DFT results

Task: estimate the r²SCAN+rVV10 result for the reaction Si-O + H2O → Si-OH + H-O of one molecule with one Si-O bond in Si32C16O48H32 model of organosilicate glass (SiCOH) in which one bridge in four is CH2 (single site chosen for a low-energy transition state: bond length 1.63 Å, Si under attack with 3 O and 1 C neighbors, departing O with 2 Si neighbors and a bond angle of 138°) (remark: this method missed its lab check on reaction energies; the glass is a bond-switching model).
Answer: reaction energy relative to the gas-phase molecule and the pristine glass (negative = exothermic) -0.27 eV

Q: What does r²SCAN+rVV10//rev-vdW-DF2 give for the surface reaction Al(CH3CH(CH2)CH3)3F(ads) → Al(CH3CH(CH2)CH3)2F(ads) + CH3CH(CH2)CH3(ads) on IrAl(110) with mixed Al/Ir termination (remark: this method puts whole depositions too far uphill; a bond is so stretched that an adsorbate may be little more than its pieces)?
A: The ΔE_rxn (species adsorbed separately) is -1.35 eV.

Task: estimate the r²SCAN+rVV10//rev-vdW-DF2 result for cyclo[C(C(CH3)2)CH(O)CHC(CH2)CHCH]* + O* → cyclo[C(C(CH2)(CH3))CH(O)CHC(CH2)CHCH]* + OH* on Ru(0001) (remark: not checked against measurements).
Answer: ΔE_rxn (species adsorbed separately) -0.08 eV

Q: What does optB88-vdW//rev-vdW-DF2 give for the surface reaction C2H5_ads → C2H4_ads + H_ads on single-crystal W(110) (remark: not checked against measurements)?
A: The ΔE_rxn (species adsorbed separately) is -0.59 eV.

Q: What does RPBE//rev-vdW-DF2 give for the reaction Al(CH3CH(CH2)CH3)2* + RuCl2(CO)3* → Al(CH3CH(CH2)CH3)2Cl* + RuCl(CO)3* on Al-terminated RuAl(100) (remark: this method puts whole depositions too far uphill)?
A: The ΔE_rxn (species adsorbed separately) is -0.80 eV.

Q: What does RPBE//rev-vdW-DF2 give for the reaction W(C6H6)* → W(cyclo[CCHCHCHCHCH])* + H* on Si-terminated tetragonal WSi2(112) (remark: this method puts whole depositions too far uphill)?
A: The ΔE_rxn (species adsorbed separately) is -0.25 eV.

Task: estimate the RPBE//rev-vdW-DF2 result for the elementary step *MoCl5 + *BH2 → *MoCl4 + *BH2Cl on the Mo(111) surface (remark: this method puts whole depositions too far uphill).
Answer: ΔE_rxn (species adsorbed separately) 0.34 eV

Q: What does ωB97M-V//r²SCAN+rVV10 give for the reaction O-H* + Hf(MeCp)2Me(OMe) → O-Hf(MeCp)2Me* + MeOH (Hf(MeCp)2Me(OMe) = methoxo(methyl)bis(methylcyclopentadienyl)hafnium) at a full inhibitor layer of acetic acid (bound by AcOH + OH* → C2H3O2* + H2O; 3.4 per nm²) on amorphous SiO2 with 4.1×10¹⁴ OH/cm² (1.45 nm² supercell) (remark: not checked against measurements; a spectator ligand has slipped on or left its metal; one patch of a glass that a learned potential made; the slab has a lower form)?
A: The energy change of reaction from isolated reactants to adsorbed products is 1.06 eV and the E(separated products) − E(separated reactants) is 1.28 eV.

Task: estimate the rev-vdW-DF2 result for the reaction SiF3N(CH3)2* → SiF2N(CH3)2* + F* on Mo/Si-terminated tetragonal MoSi2(110) (remark: not checked against measurements).
Answer: ΔE_rxn (species adsorbed separately) -0.53 eV

Q: What does r²SCAN+rVV10//rev-vdW-DF2 give for IrI₃* → IrI₂* + I* on Ir(111) (remark: this method puts whole depositions too far uphill)?
A: The ΔE_rxn (species adsorbed separately) is -0.17 eV.

Q: What does rev-vdW-DF2 give for the reaction H2* → 2 H* on Si-terminated CoSi2(111) precovered with 8.1 Cl per nm² (surface cell area 1.12 nm²) (remark: not checked against measurements; the surface itself rearranges)?
A: The ΔE_rxn (species adsorbed separately) is -0.33 eV.

Q: What does rev-vdW-DF2 give for the surface reaction BH2_ads → BH_ads + H_ads on single-crystal Co(0001) (remark: not checked against measurements)?
A: The ΔE_rxn (species adsorbed separately) is -0.08 eV.

Q: What does rev-vdW-DF2//r²SCAN+rVV10 give for the reaction H* + H* → H2(g) (recombinative desorption) at two neighbouring rebonded atoms at a step's foot (Si-H and Si-H) on H-covered Si(001)-2×1 with rebonded SB steps (4.73 nm² cell) (remark: not checked against measurements)?
A: The energy change of reaction, final state = separated products is 2.26 eV, the E_rxn, adsorbed final state, no desorption is 2.20 eV and the desorption energy E_des (gaseous product) is 0.06 eV.

Task: estimate the rev-vdW-DF2//r²SCAN+rVV10 result for the reaction toluidine → C7H8N* + H* (by C-H scission, with the H going to the surface's N; toluidine = p-toluidine) on clean TiN(100) surface (1.16 nm² supercell) (remark: not checked against measurements).
Answer: energy change of reaction from isolated reactants to adsorbed products -0.19 eV

Q: What does HSE06-D3(BJ)//r²SCAN+rVV10 give for the reaction Ge-H* + AsH3 → Ge-AsH2* + H2 on H/Si0.5Ge0.5(100)-(2×1) (two H per dimer, one on each atom) (1.22 nm² supercell) (remark: not checked against measurements; one random arrangement of the alloy)?
A: The energy change of reaction from isolated reactants to adsorbed products is -0.67 eV, the E(separated products) − E(separated reactants) is -0.61 eV and the desorption energy E_des of the gas-phase product is 0.06 eV.

Task: estimate the RPBE//rev-vdW-DF2 result for the reaction CH2CNCH2* → CH2CN* + CH2* on Cu(111) (remark: not checked against measurements).
Answer: ΔE_rxn (species adsorbed separately) 0.66 eV